PuFrF6 (No. 148)
functional: r2SCAN
computed energy band gap: 1.64 eV

Re2Sb4O13 (P-1)
functional: r2SCAN+rVV10
computed energy band gap: 2.95 eV

C14H12CoN2O10 (No. 2)
functional: HSE06
computed energy band gap: 2.74 eV

NaSbI4 (No. 12)
functional: HSE06
computed energy band gap: 2.02 eV

selenium disulphide (No. 1)
functional: HSE06
computed energy band gap: 2.10 eV

Ba2Fe2O5 (P4/mmm)
functional: HSE06
computed energy band gap: 2.45 eV

Pd2AsSe3 (No. 12)
functional: HSE06
computed energy band gap: 0.00 eV

Ca3(SeO3)2Cl2 (C2)
functional: HSE06
computed energy band gap: 5.53 eV

AlSr2SbTe5 (No. 36)
functional: HSE06
computed energy band gap: 1.48 eV

TlNa5O4 (No. 61)
functional: r2SCAN
computed energy band gap: 1.60 eV

ZrAuZnSn (Pmmm)
functional: r2SCAN
computed energy band gap: 0.00 eV

AgLiCs2F4 (No. 82)
functional: HSE06
computed energy band gap: 4.68 eV

MnIn2AlSe6 (C2/c)
functional: HSE06
computed energy band gap: 0.30 eV

Mn3CoAs2 (P-4m2)
functional: r2SCAN
computed energy band gap: 0.00 eV

PaLi2KBr8 (No. 12)
functional: r2SCAN+rVV10
computed energy band gap: 1.40 eV

CeTeI (No. 59)
functional: HSE06
computed energy band gap: 2.59 eV

CuLi4O3 (No. 9)
functional: HSE06
computed energy band gap: 3.14 eV

Pu2CoCsS4 (No. 63)
functional: HSE06
computed energy band gap: 0.70 eV

HfU3Rb2O12 (No. 166)
functional: r2SCAN
computed energy band gap: 2.09 eV

AgClF2 (P-1)
functional: HSE06
computed energy band gap: 1.98 eV

K2ZnSi (Cmcm)
functional: HSE06
computed energy band gap: 0.77 eV

SnPd7Ge2 (No. 139)
functional: r2SCAN
computed energy band gap: 0.00 eV

In4ScBa3 (No. 123)
functional: r2SCAN
computed energy band gap: 0.00 eV

ZnGe2VO6 (P21/c)
functional: HSE06
computed energy band gap: 1.04 eV